Simulation summary

Compound  System  Method  Remark  Result
SiO2(101) (α-cristobalite, 4.9 single silanols/nm²)  band of the O-H stretch of weakly hydrogen-bonded OH bonded to Si (3 modes per cell) at the reacting site before the step Mg-O-H* + HfCl4 → Mg-O-HfCl3* + HCl (earlier: MgCp2 binds at O-H and loses Cp as CpH, then H2O replaces the grafted group's Cp with OH, releasing CpH), A_cell = 1.6 nm²  rev-vdW-DF2  not checked against measurements; other bonds also changed, which the equation doesn't show  IR band intensity per simulation cell (electric field along the surface normal) 26 km/mol
Si(001)(2×1)-H  band of the wag of BH2 bonded to two Si (mixed with the antisymmetric Si-B stretch of BH2 bonded to two Si; one mode per cell) at the reacting site after the step BH3(g) + H* → BH2* + H2(g) (at a surface Si atom), A_cell = 2.4 nm²  rev-vdW-DF2  not checked against measurements; other bonds also changed, which the equation doesn't show; the product may have lower forms  IR band intensity per simulation cell (electric field along the surface normal) 7.5 km/mol
β-Si3N4(0001) with 6.0 NH2 and 6.0 NH per nm²  band of the C-C stretch of CH bonded to two C and Ru (mixed with the bend of CH bonded to two C and Ru; the higher in wavenumber of 2 such; one mode per cell) at the reacting site after the step Ru(chd)(CO)3 → Ru(chd)(CO)2* + CO (chd = 1,3-cyclohexadiene), 1.5 nm² cell  rev-vdW-DF2  not checked against measurements; the product may have lower forms  IR band intensity per simulation cell (electric field along the surface normal) 2.1 km/mol
a-InGaZnO4 surface at a coverage of 6.9 OH/nm²  band of the torsion of OH bonded to Ga (one mode per cell) at the reacting site before the step O-H* + Si2Cl6 → O-Si(SiCl3)Cl2* + HCl (SiCl3 = trichlorosilyl), A_cell = 1.2 nm²  GGA-PBEsol  not checked against measurements; one small patch, and a learned potential made the glass; rough, from few k-points  infrared band strength per cell, summed over the two in-plane axes 26 km/mol
bare ruthenium (0001) substrate  band of the twist of CH2 bonded to C and three Ru (one mode per cell) at the reacting site before the step ZnEt* → Zn* + Et* (earlier: ZnEt2 dissociates at its bond to Et), A_cell = 1.0 nm²  r²SCAN+rVV10  not checked against measurements  IR band intensity per simulation cell (electric field along the surface normal) 0.0 km/mol
hydroxylated α-Al2O3(0001), with 15.3 bridging OH per nm²  band of the O-H stretch of weakly hydrogen-bonded OH bonded to two Al (one mode per cell) at the reacting site after the step O-H* + Hf(MeCp)2Me(OMe) → O-Hf(MeCp)2(OMe)* + CH4, 1.4 nm² cell  GGA-PBEsol  not checked against measurements; the product may have lower forms  IR band intensity per simulation cell (electric field along the surface normal) 23 km/mol
hydroxylated monoclinic HfO2(-111) slab carrying 2.3 bridging and 2.3 terminal OH groups per square nanometer  band of the rock of CH3 bonded to Al and Hf (mixed with the rock of CH3 bonded to Al; 2 modes per cell) at the reacting site after the step O-H* + AlMe3 → O-AlMe2* + CH4, A_cell = 1.3 nm²  GGA-PBEsol  not checked against measurements; the product may have lower forms  IR band intensity per simulation cell (electric field along the surface normal) 14 km/mol